{"formula": "amorphous InGaZnO4 of low density (5.24 g/cm³)", "case": "O atom (bonded to 1 In, 1 Ga and 1 Zn; 3.15 Å from the defect) at interstitial H (charge -1; as H on metal; nearest metals Ga at 1.6 Å, Zn at 1.8 Å, Ga at 3.0 Å, Zn at 3.2 Å and Ga at 3.3 Å)", "xc": "r²SCAN", "remark": "such values missed their lab check; a learned potential made the glass; usually not the lowest form at this charge", "¹⁷O QCC (C_Q) [MHz]": -4.62, "quadrupole asymmetry parameter η": 0.67}